Simulation summary

formula & space group & system & theory & remark & result \\
\hline
Sr2FeAlO6 & P4/mmm & at 300 K & r2SCAN+U & metallic, and in good metals electrons carry most of the heat; the lattice part leaves out scattering by electrons, so may be too high & phononic part of the thermal conductivity 7.3 W m⁻¹ K⁻¹; lattice thermal conductivity κ_pure of isotopically pure material 7.3 W m⁻¹ K⁻¹; polycrystalline lattice thermal conductivity (100 nm grain size) 5.6 W m⁻¹ K⁻¹; thermal diffusivity of the lattice 2.4 mm²/s; heat capacity at constant volume (Cv) 3.03 MJ/(m³ K); heat-capacity-weighted anharmonic phonon linewidth as a percentage of frequency 2.3 \\
orthorhombic perovskite SrSnO3 & Pnma & at a temperature of 600 K & r2SCAN & - & phononic part of the thermal conductivity 2.7 W m⁻¹ K⁻¹; lattice thermal conductivity κ_pure of isotopically pure material 2.7 W m⁻¹ K⁻¹; polycrystalline lattice thermal conductivity (100 nm grain size) 2.3 W m⁻¹ K⁻¹; thermal diffusivity of the lattice 0.91 mm²/s; heat capacity at constant volume (Cv) 2.94 MJ/(m³ K); heat-capacity-weighted anharmonic phonon linewidth as a percentage of frequency 6.1 \\
ferropseudobrookite (FeTi2O5) & - & at a temperature of 600 K & r2SCAN+U & - & phononic part of the thermal conductivity 4.1 W m⁻¹ K⁻¹; lattice thermal conductivity κ_pure of isotopically pure material 4.1 W m⁻¹ K⁻¹; polycrystalline lattice thermal conductivity (100 nm grain size) 3.2 W m⁻¹ K⁻¹; thermal diffusivity of the lattice 1.2 mm²/s; heat capacity at constant volume (Cv) 3.29 MJ/(m³ K); heat-capacity-weighted anharmonic phonon linewidth as a percentage of frequency 7.2 \\
ZnSnTeO6 & P321 & at 600 K & r2SCAN & - & phononic part of the thermal conductivity 2.8 W m⁻¹ K⁻¹; lattice thermal conductivity κ_pure of isotopically pure material 2.9 W m⁻¹ K⁻¹; polycrystalline lattice thermal conductivity (100 nm grain size) 2.3 W m⁻¹ K⁻¹; thermal diffusivity of the lattice 0.86 mm²/s; heat capacity at constant volume (Cv) 3.28 MJ/(m³ K); heat-capacity-weighted anharmonic phonon linewidth as a percentage of frequency 3.3 \\
Ni4TiGeO8 & F-43m & at a temperature of 600 K & r2SCAN+U & - & phononic part of the thermal conductivity 12 W m⁻¹ K⁻¹; lattice thermal conductivity κ_pure of isotopically pure material 12 W m⁻¹ K⁻¹; polycrystalline lattice thermal conductivity (100 nm grain size) 7.1 W m⁻¹ K⁻¹; thermal diffusivity of the lattice 3.1 mm²/s; heat capacity at constant volume (Cv) 3.75 MJ/(m³ K); heat-capacity-weighted anharmonic phonon linewidth as a percentage of frequency 2.8 \\
LiSrAs & Pnma & at 300 K & r2SCAN & - & κL along a 2.2 W m⁻¹ K⁻¹; lattice thermal conductivity along the b axis 3.4 W m⁻¹ K⁻¹; lattice thermal conductivity along [001] 1.9 W m⁻¹ K⁻¹ \\
La2Se3 & Pnma & at a temperature of 600 K & r2SCAN+rVV10 & - & phononic part of the thermal conductivity 1.3 W m⁻¹ K⁻¹; lattice thermal conductivity κ_pure of isotopically pure material 1.3 W m⁻¹ K⁻¹; polycrystalline lattice thermal conductivity (100 nm grain size) 1.1 W m⁻¹ K⁻¹; thermal diffusivity of the lattice 0.88 mm²/s; heat capacity at constant volume (Cv) 1.47 MJ/(m³ K); heat-capacity-weighted anharmonic phonon linewidth as a percentage of frequency 2.6 \\
Ca2V3O8 & C2/m & at a temperature of 300 K & r2SCAN+U & - & phononic part of the thermal conductivity 5.8 W m⁻¹ K⁻¹; lattice thermal conductivity κ_pure of isotopically pure material 5.8 W m⁻¹ K⁻¹; polycrystalline lattice thermal conductivity (100 nm grain size) 4.1 W m⁻¹ K⁻¹; thermal diffusivity of the lattice 2.2 mm²/s; heat capacity at constant volume (Cv) 2.59 MJ/(m³ K); heat-capacity-weighted anharmonic phonon linewidth as a percentage of frequency 3.5 \\
LiUN2 & I41/amd & at 300 K & r2SCAN & - & κL along a 9.7 W m⁻¹ K⁻¹; lattice thermal conductivity along the b axis 9.7 W m⁻¹ K⁻¹; lattice thermal conductivity along [001] 12 W m⁻¹ K⁻¹ \\
CsTbZnSe3 & Cmcm & at a temperature of 600 K & r2SCAN+rVV10 & - & κL along a 1.2 W m⁻¹ K⁻¹; lattice thermal conductivity along the b axis 0.35 W m⁻¹ K⁻¹; lattice thermal conductivity along [001] 0.70 W m⁻¹ K⁻¹ \\
Ba5Ru2O9Br2 & P63/mmc & at a temperature of 300 K & r2SCAN & - & phononic part of the thermal conductivity 1.2 W m⁻¹ K⁻¹; lattice thermal conductivity κ_pure of isotopically pure material 1.2 W m⁻¹ K⁻¹; polycrystalline lattice thermal conductivity (100 nm grain size) 1.1 W m⁻¹ K⁻¹; thermal diffusivity of the lattice 0.73 mm²/s; heat capacity at constant volume (Cv) 1.67 MJ/(m³ K); heat-capacity-weighted anharmonic phonon linewidth as a percentage of frequency 2.6 \\
CaMn(BO3)2 & R-3 & at a temperature of 300 K & r2SCAN+U & - & κL along a 16 W m⁻¹ K⁻¹; lattice thermal conductivity along the b axis 16 W m⁻¹ K⁻¹; lattice thermal conductivity along [001] 8.7 W m⁻¹ K⁻¹ \\
SrMgV(PO4)2 & P-1 & at a temperature of 300 K & r2SCAN+U & - & κL along a 3.0 W m⁻¹ K⁻¹; lattice thermal conductivity along the b axis 2.2 W m⁻¹ K⁻¹; lattice thermal conductivity along [001] 2.4 W m⁻¹ K⁻¹ \\
Nd3TaO7 & C2221 & at a temperature of 300 K & r2SCAN & - & phononic part of the thermal conductivity 2.9 W m⁻¹ K⁻¹; lattice thermal conductivity κ_pure of isotopically pure material 2.9 W m⁻¹ K⁻¹; polycrystalline lattice thermal conductivity (100 nm grain size) 2.1 W m⁻¹ K⁻¹; thermal diffusivity of the lattice 1.3 mm²/s; heat capacity at constant volume (Cv) 2.28 MJ/(m³ K); heat-capacity-weighted anharmonic phonon linewidth as a percentage of frequency 3.2 \\
NaLi3Si6 & Pnma & at 600 K & r2SCAN & - & κL along a 1.4 W m⁻¹ K⁻¹; lattice thermal conductivity along the b axis 2.1 W m⁻¹ K⁻¹; lattice thermal conductivity along [001] 1.4 W m⁻¹ K⁻¹ \\
KCoUSe3 & Cmcm & at a temperature of 300 K & r2SCAN+rVV10 & - & κL along a 3.2 W m⁻¹ K⁻¹; lattice thermal conductivity along the b axis 0.69 W m⁻¹ K⁻¹; lattice thermal conductivity along [001] 2.6 W m⁻¹ K⁻¹ \\